First-principles data

Compound	Space group	Method	Remark	Formation energy [eV/atom]
Mg$_2$CdPb	F$\bar{4}$3m, No. 216	PET-OMat-S (machine-learned potential)	-	0.0
cubic double perovskite cesium silver antimony iodide	-	PW91	doubtful: it includes the strain energy of another functional's geometry	-1.0
TiTaAg2	P4/mmm	SCAN	doubtful: it includes the strain energy of another functional's geometry	0.2
ordered GaP$_{0.5}$Sb$_{0.5}$	P$\bar{4}$m2, No. 115	PBEsol	-	-0.2
BaPbZrNbO$_6$	P4$_2$/mmc, No. 131	PBEsol	-	-2.7
Pb$_2$HfSnO$_6$	P4/mmm, No. 123	PBEsol	-	-2.1
GaNbCGe	R3m	PBE	-	0.3
ordered GeSe$_{0.5}$Te$_{0.5}$	P4/mmm, No. 123	PET-MAD-S 1.6 (machine-learned potential)	-	0.0
TiNbH4	R-3m	PBEsol	-	-0.5
Mn$_4$FeNi$_5$	P4/mmm, No. 123	PET-OMat-S (machine-learned potential)	-	0.0
CsSnClI$_2$	Pmmm, No. 47	PBE	-	-1.2
BaSrPbSnO$_6$	P3m1, No. 156	PBE	-	-1.8
ordered Ta$_{1.5}$Nb$_{1.5}$Ge	R32, No. 155	PBEsol	-	-0.3
KLaSn$_2$O$_6$	P4/mmm, No. 123	PBEsol	-	-2.3
EuSiCO	P3m1, No. 156	LDA	-	-0.5
Ir$_2$PtNiGe$_4$	Pm, No. 6	LAK	doubtful: it includes the strain energy of another functional's geometry	-0.4